First-principles data

Task: estimate the r²SCAN+rVV10 result for Nb2ReS3Se3 [Cm].
Answer: formation energy -1.00 eV/atom

Task: estimate the r²SCAN result for La3In2Ga [P-3m1, #164].
Answer: formation energy -0.62 eV/atom

Task: estimate the vdW-DF2 result for H5NCl2 [Imm2, #44].
Answer: formation energy -0.55 eV/atom

Task: estimate the SevenNet-l3i5 (machine-learned potential) result for RbBrF6 [R-3m].
Answer: formation energy -1.58 eV/atom